Calculated properties

[r2SCAN + SOC] stannite copper magnesium tin selenide, p-type conduction (remark: The undoped crystal's own electrons and holes change the coefficient by 10 μV/K or more up to 10¹⁸ per cm³ at 300 K, up to 10¹⁹ at 600 K and up to 10²⁰ at 900 K, and the second set's often at heavier doping and lower temperature too. Those values, of which some even have their sign reversed, hang on the gap, and on giving electrons and holes the same relaxation time. r2SCAN usually makes a gap too narrow. HSE06 gives these bands a gap of 0.91 eV): absolute Seebeck coefficient S(T = 900 K) at doping level N = 1e+18 cm⁻³ = -75 uV/K, absolute Seebeck coefficient S(T = 900 K) at doping level N = 1e+19 cm⁻³ = 4 uV/K, absolute Seebeck coefficient S(T = 900 K) at doping level N = 1e+20 cm⁻³ = 303 uV/K, absolute Seebeck coefficient S(T = 900 K) at doping level N = 1e+21 cm⁻³ = 171 uV/K
[r2SCAN + SOC] LiMgAsO4 [Pnma], holes: absolute Seebeck coefficient S(T = 900 K) at doping level N = 1e+18 cm⁻³ = 798 uV/K, absolute Seebeck coefficient S(T = 900 K) at doping level N = 1e+19 cm⁻³ = 599 uV/K, absolute Seebeck coefficient S(T = 900 K) at doping level N = 1e+20 cm⁻³ = 402 uV/K, absolute Seebeck coefficient S(T = 900 K) at doping level N = 1e+21 cm⁻³ = 208 uV/K
[r2SCAN + SOC] KTlO [C2/m], electrons: absolute Seebeck coefficient S(T = 900 K) at doping level N = 1e+18 cm⁻³ = -590 uV/K, absolute Seebeck coefficient S(T = 900 K) at doping level N = 1e+19 cm⁻³ = -393 uV/K, absolute Seebeck coefficient S(T = 900 K) at doping level N = 1e+20 cm⁻³ = -204 uV/K, absolute Seebeck coefficient S(T = 900 K) at doping level N = 1e+21 cm⁻³ = -62 uV/K
[r2SCAN + SOC] rhombohedral ScWN3 [R3c, #161], conduction electrons: absolute Seebeck coefficient S(T = 900 K) at doping level N = 1e+18 cm⁻³ = -715 uV/K, absolute Seebeck coefficient S(T = 900 K) at doping level N = 1e+19 cm⁻³ = -517 uV/K, absolute Seebeck coefficient S(T = 900 K) at doping level N = 1e+20 cm⁻³ = -323 uV/K, absolute Seebeck coefficient S(T = 900 K) at doping level N = 1e+21 cm⁻³ = -156 uV/K
[r2SCAN + SOC] tetragonal BiCuOTe (bismuth copper oxytelluride) [P4/nmm, #129], conduction electrons (remark: The undoped crystal's own electrons and holes change the coefficient by 10 μV/K or more up to 10²⁰ per cm³ at 300 K, up to 10²⁰ at 600 K and up to 10²¹ at 900 K, and the second set's often at heavier doping and lower temperature too. Those values, of which some even have their sign reversed, hang on the overlap, and on giving electrons and holes the same relaxation time. r2SCAN can close a real gap. HSE06 gives these bands a gap of 0.20 eV): absolute Seebeck coefficient S(T = 900 K) at doping level N = 1e+18 cm⁻³ = -21 uV/K, absolute Seebeck coefficient S(T = 900 K) at doping level N = 1e+19 cm⁻³ = -24 uV/K, absolute Seebeck coefficient S(T = 900 K) at doping level N = 1e+20 cm⁻³ = -48 uV/K, absolute Seebeck coefficient S(T = 900 K) at doping level N = 1e+21 cm⁻³ = -94 uV/K
[r2SCAN + SOC] triclinic BaZnSn2F8 [P-1, #2], conduction electrons: absolute Seebeck coefficient S(T = 900 K) at doping level N = 1e+18 cm⁻³ = -755 uV/K, absolute Seebeck coefficient S(T = 900 K) at doping level N = 1e+19 cm⁻³ = -557 uV/K, absolute Seebeck coefficient S(T = 900 K) at doping level N = 1e+20 cm⁻³ = -361 uV/K, absolute Seebeck coefficient S(T = 900 K) at doping level N = 1e+21 cm⁻³ = -178 uV/K
[r2SCAN + SOC] orthorhombic magnesium germanium nitride [Pna2_1, #33], conduction electrons: absolute Seebeck coefficient S(T = 900 K) at doping level N = 1e+18 cm⁻³ = -466 uV/K, absolute Seebeck coefficient S(T = 900 K) at doping level N = 1e+19 cm⁻³ = -272 uV/K, absolute Seebeck coefficient S(T = 900 K) at doping level N = 1e+20 cm⁻³ = -107 uV/K
[HSE06 + SOC] La3NS3 [Pnma], electrons: absolute Seebeck coefficient S(T = 900 K) at doping level N = 1e+18 cm⁻³ = -567 uV/K, absolute Seebeck coefficient S(T = 900 K) at doping level N = 1e+19 cm⁻³ = -369 uV/K, absolute Seebeck coefficient S(T = 900 K) at doping level N = 1e+20 cm⁻³ = -181 uV/K, absolute Seebeck coefficient S(T = 900 K) at doping level N = 1e+21 cm⁻³ = -44 uV/K
[r2SCAN + SOC] Rb3Sb2Br9 [P-3m1], holes: absolute Seebeck coefficient S(T = 900 K) at doping level N = 1e+18 cm⁻³ = 643 uV/K, absolute Seebeck coefficient S(T = 900 K) at doping level N = 1e+19 cm⁻³ = 444 uV/K, absolute Seebeck coefficient S(T = 900 K) at doping level N = 1e+20 cm⁻³ = 247 uV/K, absolute Seebeck coefficient S(T = 900 K) at doping level N = 1e+21 cm⁻³ = 58 uV/K
[HSE06 + SOC] yttrium hafnate pyrochlore, conduction electrons: absolute Seebeck coefficient S(T = 900 K) at doping level N = 1e+18 cm⁻³ = -583 uV/K, absolute Seebeck coefficient S(T = 900 K) at doping level N = 1e+19 cm⁻³ = -386 uV/K, absolute Seebeck coefficient S(T = 900 K) at doping level N = 1e+20 cm⁻³ = -198 uV/K, absolute Seebeck coefficient S(T = 900 K) at doping level N = 1e+21 cm⁻³ = -60 uV/K
[HSE06 + SOC] wurtz-stannite Ag2CdSnS4, conduction electrons: absolute Seebeck coefficient S(T = 900 K) at doping level N = 1e+18 cm⁻³ = -419 uV/K, absolute Seebeck coefficient S(T = 900 K) at doping level N = 1e+19 cm⁻³ = -229 uV/K, absolute Seebeck coefficient S(T = 900 K) at doping level N = 1e+20 cm⁻³ = -84 uV/K
[HSE06 + SOC] CdZn2Te3 [Cc], holes: absolute Seebeck coefficient S(T = 900 K) at doping level N = 1e+18 cm⁻³ = 608 uV/K, absolute Seebeck coefficient S(T = 900 K) at doping level N = 1e+19 cm⁻³ = 411 uV/K, absolute Seebeck coefficient S(T = 900 K) at doping level N = 1e+20 cm⁻³ = 221 uV/K, absolute Seebeck coefficient S(T = 900 K) at doping level N = 1e+21 cm⁻³ = 78 uV/K
[r2SCAN + SOC] triclinic Ba2YGaS5 [P-1, #2], conduction electrons: absolute Seebeck coefficient S(T = 900 K) at doping level N = 1e+18 cm⁻³ = -584 uV/K, absolute Seebeck coefficient S(T = 900 K) at doping level N = 1e+19 cm⁻³ = -386 uV/K, absolute Seebeck coefficient S(T = 900 K) at doping level N = 1e+20 cm⁻³ = -197 uV/K, absolute Seebeck coefficient S(T = 900 K) at doping level N = 1e+21 cm⁻³ = -47 uV/K
[r2SCAN + SOC] X2-scandium oxyorthosilicate, conduction electrons: absolute Seebeck coefficient S(T = 900 K) at doping level N = 1e+18 cm⁻³ = -771 uV/K, absolute Seebeck coefficient S(T = 900 K) at doping level N = 1e+19 cm⁻³ = -573 uV/K, absolute Seebeck coefficient S(T = 900 K) at doping level N = 1e+20 cm⁻³ = -374 uV/K, absolute Seebeck coefficient S(T = 900 K) at doping level N = 1e+21 cm⁻³ = -176 uV/K
[r2SCAN + SOC] 2H-tin disulfide, p-type conduction: absolute Seebeck coefficient S(T = 900 K) at doping level N = 1e+18 cm⁻³ = 843 uV/K, absolute Seebeck coefficient S(T = 900 K) at doping level N = 1e+19 cm⁻³ = 645 uV/K, absolute Seebeck coefficient S(T = 900 K) at doping level N = 1e+20 cm⁻³ = 448 uV/K, absolute Seebeck coefficient S(T = 900 K) at doping level N = 1e+21 cm⁻³ = 259 uV/K
[HSE06 + SOC] Ca3Si3O8(OH)2 [P-1], holes (remark: The holes are so heavy that they may hop rather than move in bands, which the calculation assumes): absolute Seebeck coefficient S(T = 900 K) at doping level N = 1e+18 cm⁻³ = 767 uV/K, absolute Seebeck coefficient S(T = 900 K) at doping level N = 1e+19 cm⁻³ = 569 uV/K, absolute Seebeck coefficient S(T = 900 K) at doping level N = 1e+20 cm⁻³ = 370 uV/K, absolute Seebeck coefficient S(T = 900 K) at doping level N = 1e+21 cm⁻³ = 175 uV/K
[r2SCAN + SOC] monoclinic Ba2Si3O8 (dibarium trisilicate) [P2_1, #4], conduction electrons: absolute Seebeck coefficient S(T = 900 K) at doping level N = 1e+18 cm⁻³ = -536 uV/K, absolute Seebeck coefficient S(T = 900 K) at doping level N = 1e+19 cm⁻³ = -339 uV/K, absolute Seebeck coefficient S(T = 900 K) at doping level N = 1e+20 cm⁻³ = -151 uV/K
[r2SCAN + SOC] monoclinic YTiO3F [C2/m, #12], conduction electrons (remark: The electrons are so heavy that they may hop rather than move in bands, which the calculation assumes): absolute Seebeck coefficient S(T = 900 K) at doping level N = 1e+18 cm⁻³ = -799 uV/K, absolute Seebeck coefficient S(T = 900 K) at doping level N = 1e+19 cm⁻³ = -601 uV/K, absolute Seebeck coefficient S(T = 900 K) at doping level N = 1e+20 cm⁻³ = -402 uV/K, absolute Seebeck coefficient S(T = 900 K) at doping level N = 1e+21 cm⁻³ = -200 uV/K
[HSE06 + SOC] hexagonal K2TiF6 (potassium hexafluorotitanate) [P6_3mc, #186], conduction electrons (remark: The electrons are so heavy that they may hop rather than move in bands, which the calculation assumes): absolute Seebeck coefficient S(T = 900 K) at doping level N = 1e+18 cm⁻³ = -924 uV/K, absolute Seebeck coefficient S(T = 900 K) at doping level N = 1e+19 cm⁻³ = -725 uV/K, absolute Seebeck coefficient S(T = 900 K) at doping level N = 1e+20 cm⁻³ = -527 uV/K, absolute Seebeck coefficient S(T = 900 K) at doping level N = 1e+21 cm⁻³ = -327 uV/K
[HSE06 + SOC] orthorhombic CaBiO(CO3)F [Pcca, #54], conduction electrons: absolute Seebeck coefficient S(T = 900 K) at doping level N = 1e+18 cm⁻³ = -616 uV/K, absolute Seebeck coefficient S(T = 900 K) at doping level N = 1e+19 cm⁻³ = -419 uV/K, absolute Seebeck coefficient S(T = 900 K) at doping level N = 1e+20 cm⁻³ = -227 uV/K, absolute Seebeck coefficient S(T = 900 K) at doping level N = 1e+21 cm⁻³ = -72 uV/K
[r2SCAN + SOC] monoclinic Ba2Bi2O2S3 [C2/m, #12], p-type conduction: absolute Seebeck coefficient S(T = 900 K) at doping level N = 1e+18 cm⁻³ = 685 uV/K, absolute Seebeck coefficient S(T = 900 K) at doping level N = 1e+19 cm⁻³ = 488 uV/K, absolute Seebeck coefficient S(T = 900 K) at doping level N = 1e+20 cm⁻³ = 294 uV/K, absolute Seebeck coefficient S(T = 900 K) at doping level N = 1e+21 cm⁻³ = 118 uV/K
[r2SCAN + SOC] orthorhombic SrCuScSe2S [Cmcm, #63], conduction electrons (remark: The undoped crystal's own electrons and holes change the coefficient by 10 μV/K or more up to 10¹⁸ per cm³ at 900 K, and the second set's often at heavier doping and lower temperature too. Those values hang on the gap, and on giving electrons and holes the same relaxation time. r2SCAN usually makes a gap too narrow. HSE06 gives these bands a gap of 1.57 eV): absolute Seebeck coefficient S(T = 900 K) at doping level N = 1e+18 cm⁻³ = -546 uV/K, absolute Seebeck coefficient S(T = 900 K) at doping level N = 1e+19 cm⁻³ = -415 uV/K, absolute Seebeck coefficient S(T = 900 K) at doping level N = 1e+20 cm⁻³ = -228 uV/K, absolute Seebeck coefficient S(T = 900 K) at doping level N = 1e+21 cm⁻³ = -89 uV/K
[HSE06 + SOC] orthorhombic AuInSnSe3 [Cmcm, #63], conduction electrons: absolute Seebeck coefficient S(T = 900 K) at doping level N = 1e+18 cm⁻³ = -129 uV/K, absolute Seebeck coefficient S(T = 900 K) at doping level N = 1e+19 cm⁻³ = -401 uV/K, absolute Seebeck coefficient S(T = 900 K) at doping level N = 1e+20 cm⁻³ = -247 uV/K, absolute Seebeck coefficient S(T = 900 K) at doping level N = 1e+21 cm⁻³ = -95 uV/K
[r2SCAN + SOC] orthorhombic LiLa2HO3 [Immm, #71], p-type conduction: absolute Seebeck coefficient S(T = 900 K) at doping level N = 1e+18 cm⁻³ = 674 uV/K, absolute Seebeck coefficient S(T = 900 K) at doping level N = 1e+19 cm⁻³ = 476 uV/K, absolute Seebeck coefficient S(T = 900 K) at doping level N = 1e+20 cm⁻³ = 278 uV/K, absolute Seebeck coefficient S(T = 900 K) at doping level N = 1e+21 cm⁻³ = 90 uV/K